Within HSE06, a neutral vacant gold site in Ba₂Au in I4/mcm (24 atoms per supercell) is found to have a density of states within about 0.4 eV of the Fermi level of 0.851 states/eV per atom.
Within HSE12s, HfNi₆Si₄ in P6̄m2 (remark: doubtful: the average over energy may be far from the value at the Fermi level itself, and can even change the other way) is found to have a density of states within about 0.4 eV of the Fermi level of 0.361 states/eV per atom.
Ta₅Ga₂Si in Fmmm was studied in BLYP, where its density of states within about 0.4 eV of the Fermi level equals 0.433 states/eV per atom.
N substituting for O (4-fold site) in Ni3O8 in R-3 (1 in 24) was studied in r2SCAN (remark: not the ground state), where its density of states within about 0.4 eV of the Fermi level equals 0.254 states/eV per atom, its spin polarisation near the Fermi level equals 91.59 %, its net spin moment of the cell equals 11 μB and its largest spin moment on one atom equals 1.371 μB.
An aluminum-on-nickel substitution in Ti₃Ni in Imm2 (11.1% Al substitution) was studied in PBEsol, where its density of states within about 0.4 eV of the Fermi level equals 1.189 states/eV per atom.
BaCu₂InSe₂S₂ in Fmm2 was studied in LDA, where its density of states within about 0.4 eV of the Fermi level equals 0.350 states/eV per atom.
Within optB86b-vdW, a tin-on-aluminum substitution (site 2 of 2) in VFe₄Al₃ in P4/mmm (substituted fraction x = 1/12) is found to have a density of states within about 0.4 eV of the Fermi level of 0.798 states/eV per atom and a largest spin moment on one atom of 0.647 μB.
A neutral La vacancy (9-fold site) in La8Ge5Sb in I-4 (28-atom cell) was studied in vdW-DF2 (remark: doubtful), where its density of states within about 0.4 eV of the Fermi level equals 0.635 states/eV per atom.
Within r2SCAN+rVV10, a tin-on-magnesium substitution (next to 10 Mg and 2 Ni) in Mg₅Ni in P6̄2m (substituted fraction x = 1/30) is found to have a density of states within about 0.4 eV of the Fermi level of 0.388 states/eV per atom.
Within PBEsol, a tantalum-on-zirconium substitution in ZrWO₄ in I4₁/amd (substituted fraction x = 1/4) is found to have a density of states within about 0.4 eV of the Fermi level of 0.786 states/eV per atom.
Within SOGGA, Nb2NiAl3 in R-3m is found to have a density of states within about 0.4 eV of the Fermi level of 0.637 states/eV per atom.
Within r2SCAN, a molybdenum-on-manganese substitution in MnGaAl in Amm2 (substituted fraction x = 1/12) is found to have a density of states within about 0.4 eV of the Fermi level of 0.419 states/eV per atom, a spin polarisation near the Fermi level of -17.24 %, a net spin moment of the cell of 22.05 μB and a largest spin moment on one atom of 2.809 μB.
Ca4Nb4SnGe3 in Amm2 was studied in HISS, where its density of states within about 0.4 eV of the Fermi level equals 0.454 states/eV per atom.
A sheet of TaWS₂Se₂ was studied in PBEsol, where its density of states within about 0.4 eV of the Fermi level equals 0.481 states/eV per atom.
Hf₂Zr₂WC₅ in R3m was studied in mBEEF, where its density of states within about 0.4 eV of the Fermi level equals 0.202 states/eV per atom.
Within HISS, a ruthenium-on-niobium substitution in 1T-NbS₂ in P3̄m1 (substituted fraction x = 1/9) is found to have a density of states within about 0.4 eV of the Fermi level of 0.326 states/eV per atom.
Within optB86b-vdW, a gallium-on-silicon substitution in CeMo₂CSi₂ in P4/mmm (substituted fraction x = 1/8) is found to have a density of states within about 0.4 eV of the Fermi level of 1.447 states/eV per atom.
Within PBEsol, a neutral vacant sulfur site (site 2 of 2) in Ta₆CoC₃S₆ in C2/m (32 atoms per supercell) is found to have a density of states within about 0.4 eV of the Fermi level of 0.353 states/eV per atom, a spin polarisation near the Fermi level of -2.38 %, a net spin moment of the cell of 1.465 μB and a largest spin moment on one atom of 1.259 μB.
Within r2SCAN, a ruthenium-on-iron substitution (next to 6 Fe and 6 Ni) in Fe₂PtNi₅ in R3m (12.5% Ru substitution) is found to have a density of states within about 0.4 eV of the Fermi level of 0.959 states/eV per atom, a spin polarisation near the Fermi level of -67.18 %, a net spin moment of the cell of 37.19 μB and a largest spin moment on one atom of 3.063 μB.
Within HSE06, ScCuGe in P6̄2m is found to have a density of states within about 0.4 eV of the Fermi level of 0.122 states/eV per atom.
Lu substituting for Rh in A15 Cr3Rh in Pm-3n (25% Lu) was studied in LDA, where its density of states within about 0.4 eV of the Fermi level equals 1.222 states/eV per atom.
Within LDA, Co substituting for Mn in MnAl in Pm-3m (1 in 16) is found to have a density of states within about 0.4 eV of the Fermi level of 0.936 states/eV per atom, a spin polarisation near the Fermi level of -71.91 %, a net spin moment of the cell of 26.48 μB and a largest spin moment on one atom of 1.996 μB.
A magnesium-on-tin substitution in IrSn₂ in Fm3̄m (substituted fraction x = 1/16) was studied in PBEsol, where its density of states within about 0.4 eV of the Fermi level equals 0.468 states/eV per atom.
A neutral scandium-on-antimony antisite defect in Sc₆Sb₂As₃Te in C2/m (36 atoms per supercell) was studied in PBEsol, where its density of states within about 0.4 eV of the Fermi level equals 0.461 states/eV per atom.